Calculated properties

CdSnAsSb (No. 160), uniaxial strain ∥ [0001]: +3% | r2SCAN | calculated band gap 0.0 eV